Computed values

LAK predicts that monoclinic scandium orthotantalate (space group P21) (remark: doubtful: it includes the strain energy of another functional's geometry) has a formation enthalpy of -3.52 eV/atom.
PET-MAD-S 1.6 (machine-learned potential) gives Nb6SiC2N3 (space group Amm2) a formation enthalpy of -0.72 eV/atom.
LAK gives monoclinic GeSnO4 (space group C2) (remark: doubtful: it includes the strain energy of another functional's geometry) a formation enthalpy of -1.66 eV/atom.
rVV10 gives orthorhombic Ti2SeS (space group Imm2) (remark: doubtful: it includes the strain energy of another functional's geometry) a formation enthalpy of -1.21 eV/atom.